First-principles data

In$_2$S$_3$Sb$_2$Se$_3$ in R3m, +2% (0001) biaxial strain, out-of-plane dimension fixed | TASK | calculated band gap 1.49 eV
Sn7PbO12 in P1 | r2SCAN | calculated band gap 0.65 eV